Li2PuCl6 (P42/mnm)
functional: HSE06
calculated E_g^dir: 2.62 eV

Y₂GeCl₈ (C2/m)
functional: r²SCAN+rVV10
calculated E_g^dir: 3.35 eV

CuMoO4-III (P-1)
functional: HSE06
calculated E_g^dir: 3.37 eV

LiEuBS₃ (Pnma)
functional: HSE06
calculated E_g^dir: 2.01 eV

ordered In₀.₅Al₀.₅N (I4̄2d)
functional: HSE06
calculated E_g^dir: 2.54 eV
calculated band gap with SOC: 2.54 eV
expt.: In0.5Al0.5N (alloy, wurtzite, P63mc): optical gap 2.56 eV (film, sputtered on sapphire, degenerate n-type 10^20-10^21 cm-3, Burstein-Moss shifted)

NaLi₂AsF₆ (R3)
functional: HSE06
calculated E_g^dir: 6.89 eV
calculated band gap with SOC: 6.81 eV

Rb₂NaIrH₆ (Fm3̄m)
functional: r2SCAN
calculated E_g^dir: 2.67 eV
calculated band gap with SOC: 2.27 eV

Mg₂Si₂As₃P (C2)
functional: HSE06
calculated E_g^dir: 1.83 eV
calculated band gap with SOC: 1.80 eV

Ra₂EuBiO₆ (R3̄)
functional: HSE06
calculated E_g^dir: 3.47 eV

K3ScTa2O8 (P-3m1)
functional: HSE06
calculated E_g^dir: 5.95 eV
calculated band gap with SOC: 5.79 eV
calculated lowest direct bandgap including spin-orbit interaction: 5.87 eV

TlCoHfS₃ (P2₁/m)
functional: HSE06
calculated E_g^dir: 1.41 eV
calculated band gap with SOC: 1.32 eV

Ba₂CaCu₂ZnO₆ (P4/mmm)
functional: r2SCAN
calculated E_g^dir: 1.18 eV

CaVP₄O₁₂ (C2/c)
functional: HSE06
calculated E_g^dir: 3.95 eV

ZnGeAsP (I2₁2₁2₁)
functional: HSE06
calculated E_g^dir: 1.69 eV
calculated band gap with SOC: 1.60 eV

Sr₃MgRe₂N₆ (P3̄m1)
functional: HSE06
calculated E_g^dir: 2.17 eV
calculated band gap with SOC: 2.01 eV
calculated lowest direct bandgap including spin-orbit interaction: 2.11 eV

(NH₄)₂RuCl₆ (Fm3̄m)
functional: HSE06
calculated E_g^dir: 1.84 eV

C16H10N4 (P-1)
functional: HSE06
calculated E_g^dir: 2.53 eV
calculated band gap with SOC: 2.53 eV

Cs₂TiBr₂F₄ (I4/mmm)
functional: HSE06
calculated E_g^dir: 4.11 eV
calculated band gap with SOC: 3.99 eV
calculated lowest direct bandgap including spin-orbit interaction: 4.02 eV

TaSb₃O₈ (Pc)
functional: HSE06
calculated E_g^dir: 3.87 eV
calculated band gap with SOC: 3.50 eV
calculated lowest direct bandgap including spin-orbit interaction: 3.86 eV

Ag₃IO₆ (C2/m)
functional: HSE06
calculated E_g^dir: 0.96 eV
calculated band gap with SOC: 0.88 eV
calculated lowest direct bandgap including spin-orbit interaction: 0.94 eV

Cs₂TiO₂S (Cmcm)
functional: HSE06
calculated E_g^dir: 3.94 eV
calculated band gap with SOC: 3.76 eV

monazite NdPO₄
functional: HSE06
remark: 4f levels left out
calculated E_g^dir: 7.54 eV

C₂₆H₁₆N₈O₄ (P1̄)
functional: HSE06
calculated E_g^dir: 2.29 eV
calculated band gap with SOC: 2.15 eV

Cs₃CaZn₂F₉ (P3̄m1)
functional: HSE06
calculated E_g^dir: 7.44 eV
calculated band gap with SOC: 7.43 eV